DFT results

1. α-cristobalite SiO2(101) with 4.9 NH2 per nm², band of the Si-N stretch of NH2 bonded to Si (one mode per cell) at the reacting site before the step N-H* + SiMe3(NMe2) → N-SiMe3* + HNMe2, 1.6 nm² cell: r2SCAN+rVV10 (remark: one of several forms of this termination) mean length of the stretching bonds 1.706 Å, Cartesian force constant between the bond's two atoms (along the bond) 22.6 eV/Å²